{"formula": "SrHfCl2", "sg": "P-3m1", "xc": "PET-MAD-S 1.6 (machine-learned potential)", "lowest optical-branch frequency at the BZ center (negative for an imaginary mode) [cm^-1]": 61.45}
{"formula": "WMo₃Se₈", "sg": "P6̄m2, hexagonal", "case": "+3% shear, axes [0001] and [112̄0]", "xc": "r2SCAN+D3(BJ)", "lowest optical-branch frequency at the BZ center (negative for an imaginary mode) [cm^-1]": 13.43, "mean electronic dielectric constant ε_∞": 12.71, "directionally averaged long-wavelength refractive index": 3.565}
{"formula": "TiSiC₂", "sg": "P4̄m2, tetragonal", "xc": "GGA-PBE", "lowest optical-branch frequency at the BZ center (negative for an imaginary mode) [cm^-1]": 264.0}
{"formula": "BaSr2Zr3O9", "sg": "P-3m1", "xc": "MACE-MPA-0 (machine-learned potential)", "lowest optical-branch frequency at the BZ center (negative for an imaginary mode) [cm^-1]": -134.8}